At the hybrid DFT (HSE06) level, tantalum at the gallium position in wurtzite gallium nitride (P6$_3$mc, hexagonal) (charge +1, spin 1/2, about Cs symmetry, nucleus: N with 3 Ga at 1.97 to 1.98 Å and 1 Ta at 2.02 Å, 2.02 Å from the atom with the most spin) shows a ¹⁴N A-tensor eigenvalue of smallest magnitude of 0.05 MHz, a nitrogen-14 hyperfine interaction tensor eigenvalue with the middle absolute value of -4.89 MHz, an A(¹⁴N) principal value (largest in magnitude) of -4.96 MHz and a core spin-polarisation contribution to the ¹⁴N Fermi contact term of -0.29 MHz.
At the hybrid DFT (HSE06) level, germanium at the aluminum position next to zinc at the aluminum position in wurtzite aluminum nitride (charge +1, spin 1/2, about C1 symmetry, nucleus: N with 3 Al at 1.90 Å and 1 Zn at 2.22 Å, with the most spin) shows a ¹⁴N A-tensor eigenvalue of smallest magnitude of -11.6 MHz, a nitrogen-14 hyperfine interaction tensor eigenvalue with the middle absolute value of -11.6 MHz, an A(¹⁴N) principal value (largest in magnitude) of 76.3 MHz and a core spin-polarisation contribution to the ¹⁴N Fermi contact term of -29.2 MHz.
At the hybrid DFT (HSE06) level, oxygen at the nitrogen position next to an interstitial hydrogen atom in h-boron nitride (P6$_3$/mmc, hexagonal) (at the measured lattice, charge +1, spin 1/2, about Cs symmetry, nucleus: N with 3 B at 1.46 Å, 1.81 Å from the atom with the most spin) shows a ¹⁴N A-tensor eigenvalue of smallest magnitude of 12.0 MHz, a nitrogen-14 hyperfine interaction tensor eigenvalue with the middle absolute value of 12.0 MHz, an A(¹⁴N) principal value (largest in magnitude) of 39.2 MHz and a core spin-polarisation contribution to the ¹⁴N Fermi contact term of -8.64 MHz.